Crystal & Case & Method & Remark & Result \\
\hline
Si(111) covered by 1 ML H (one per top Si atom) & etch step (*Si)SiF3 + HF(g) → *SiH + SiF4(g) (HF breaking the last Si-Si back bond), 1.15 nm² surface cell & transition-state theory on ωB97M-V//r2SCAN+rVV10 with a CCSD(T) cluster correction & r2SCAN+rVV10 missed its lab check on barriers & log10 of the rate in s⁻¹ at which a free site reacts over the barrier with the gas at 1 Torr, 25 °C -23.2; log10 of the rate in s⁻¹ at which a free site reacts over the barrier with the gas at 1 Torr, 250 °C -12.2; log10 of the rate in s⁻¹ at which a free site reacts over the barrier with the gas at 1 Torr, 600 °C -6.2; log10 of the surface reaction rate constant in s⁻¹ at 25 °C, from the adsorbed state -16.9; log10 of the surface reaction rate constant in s⁻¹ at 250 °C, from the adsorbed state -4.8 \\
α-cristobalite SiO2(101) with 4.9 single Si-OH groups per nm² & reaction O-BCl2* + NH3 → O-BCl(NH2)* + HCl (co-reactant's ligand exchange; following O-H* + BCl3 → O-BCl2* + HCl; the grafted B is bonded to one O of the surface), 1.63 nm² surface cell & transition-state theory on ωB97M-V//r2SCAN+rVV10 & r2SCAN+rVV10 missed its lab check on barriers; the products lie above the transition state & decadic logarithm of the rate per available site in 1/s, from the gas phase over the barrier, at 1 Torr and 400 °C 4.4; log10 of the surface reaction rate constant in s⁻¹, starting from the adsorbed state, at 100 °C -0.3; log10 of the surface reaction rate constant in s⁻¹, starting from the adsorbed state, at 200 °C 2.6; log10 of the surface reaction rate constant in s⁻¹, starting from the adsorbed state, at 300 °C 4.5; log10 of the surface reaction rate constant in s⁻¹, starting from the adsorbed state, at 400 °C 5.9 \\
Si(110) with H termination away from the reaction site & reaction SiH2Cl2(g) → SiH2Cl* + Cl* (dissociative adsorption; SiH2Cl goes to the Ge atom and Cl to the Si atom) at two bonded surface atoms (bare Si and bare Ge), 1.25 nm² surface cell & transition-state theory on HSE06-D3(BJ)//r2SCAN+rVV10 with a CCSD(T) cluster correction & r2SCAN+rVV10 missed its lab check on barriers & decadic logarithm of the rate per available site in 1/s, from the gas phase over the barrier, at 1 Torr and 400 °C 1.5; decadic logarithm of the rate per available site in 1/s, from the gas phase over the barrier, at 1 Torr and 600 °C 1.4; decadic logarithm of the rate per available site in 1/s, from the gas phase over the barrier, at 1 Torr and 800 °C 1.4; decadic logarithm of the rate per available site in 1/s, from the gas phase over the barrier, at 1 Torr and 1000 °C 1.4; log10 of the surface reaction rate constant in s⁻¹, starting from the adsorbed state, at 400 °C 9.8; log10 of the surface reaction rate constant in s⁻¹, starting from the adsorbed state, at 600 °C 10.2 \\
clean germanium (100) surface with buckled Ge-Ge dimers and p(2×2) periodicity & etch step CF4(g) → CF3 (on 1 Ge) + F (on 1 Ge) (CF4 breaking its C-F bond), 1.28 nm² surface cell & transition-state theory on RPBE//r2SCAN+rVV10 & not checked against measurements & log10 of the rate in s⁻¹ at which a free site reacts over the barrier with the gas at 1 Torr, 25 °C -23.3; log10 of the rate in s⁻¹ at which a free site reacts over the barrier with the gas at 1 Torr, 250 °C -11.7; log10 of the rate in s⁻¹ at which a free site reacts over the barrier with the gas at 1 Torr, 600 °C -5.2 \\
β-Si3N4(0001) surface with 6.0 NH2 and 6.0 NH groups per nm² & etch step (*N)2(*NH)Si(NH2) + H2O(g) → (*N)2Si(NH2)(OH)···*NH2 (H2O adding across the Si-N back bond (to *NH)), 1.50 nm² surface cell & transition-state theory on HSE06-D3(BJ)//r2SCAN+rVV10 & r2SCAN+rVV10 missed its lab check on barriers & log10 of the rate in s⁻¹ at which a free site reacts over the barrier with the gas at 1 Torr, 25 °C -24.3; log10 of the rate in s⁻¹ at which a free site reacts over the barrier with the gas at 1 Torr, 250 °C -13.2; log10 of the rate in s⁻¹ at which a free site reacts over the barrier with the gas at 1 Torr, 600 °C -7.1; log10 of the surface reaction rate constant in s⁻¹ at 25 °C, from the adsorbed state -20.1; log10 of the surface reaction rate constant in s⁻¹ at 250 °C, from the adsorbed state -6.4; log10 of the surface reaction rate constant in s⁻¹ at 600 °C, from the adsorbed state 0.9 \\
fluorinated monoclinic ZrO2(-111), with 18.0 F per nm² & ligand transfer F* + HI → I* + HF, which hands I to a top Zr atom (originally bonded to 5 F and 3 O), 1.33 nm² cell & transition-state theory on RPBE//r2SCAN+rVV10 & r2SCAN+rVV10 missed its lab check on barriers; a lower path may exist; the starting site has a lower form; the surface is metastable, as it has a lower form & log10 of the rate in s⁻¹ at which a free site reacts over the barrier with the gas at 1 Torr, 150 °C -18.1; log10 of the rate in s⁻¹ at which a free site reacts over the barrier with the gas at 1 Torr, 250 °C -14.2; log10 of the rate in s⁻¹ at which a free site reacts over the barrier with the gas at 1 Torr, 350 °C -11.5 \\